Task: estimate the B3LYP-D4/C-PCM with 12 explicit outer waters result for the triply charged cation [Ga(C3H3NS)(H2O)5]³⁺ in water (octahedral, singlet, ligand bound by 1 ring N; ligand, in any protonation state: thiazole).
Answer: mean Ga–N_ring bond distance 2.063 Å, ⟨r(Ga–OH2)⟩ 1.998 Å, hydrogen-bond number NHB (donor: solute, acceptor: outer waters) 10 and total number of HBs accepted from the outer solvating waters 0.00

Q: What does binary-encounter-Bethe (BEB) theory on Hartree-Fock orbitals with an ωB97M-V threshold give for gaseous SnCl3(OPh) (name: trichloro(phenoxo)tin) (remark: not checked against measurements)?
A: The k_ion (Maxwellian electrons, kBT = 2 eV) is 5.7e-16 m³/s, the k_ion (Maxwellian electrons, kBT = 3 eV) is 4.5e-15 m³/s, the k_ion (Maxwellian electrons, kBT = 5 eV) is 3e-14 m³/s and the k_ion (Maxwellian electrons, kBT = 10 eV) is 1.6e-13 m³/s.